Calculated properties

According to DFT (r2SCAN), BaSrPdAl (space group R3m, rhombohedral) has a DOS within ~0.2 eV of EF of 0.952 states/eV per atom, an avg. Fermi velocity vF of 3.185 10⁵ m/s, a free-carrier plasma energy averaged over all directions of 3.201 eV, a free-carrier plasma energy in the ab plane of 3.676 eV, a free-carrier plasma energy in the c direction of 1.925 eV and a direction-averaged ρλ of 19.55 10⁻¹⁶ Ω m².
According to SCAN, Pt₃Rh (space group Pm3̄m, cubic) (at a pressure of 6 GPa) has a DOS within ~0.2 eV of EF of 1.601 states/eV per atom and an avg. Fermi velocity vF of 3.566 10⁵ m/s.
According to DFT (LDA), K₂HfRuO₆ (space group Fm3̄m, cubic) has a DOS within ~0.2 eV of EF of 0.498 states/eV per atom and a highest spin moment of any atom of 0.000 μ_B.
At the DFT (r2SCAN) level, WV (space group Pm3̄m, cubic) shows a DOS within ~0.2 eV of EF of 0.819 states/eV per atom and an avg. Fermi velocity vF of 5.782 10⁵ m/s.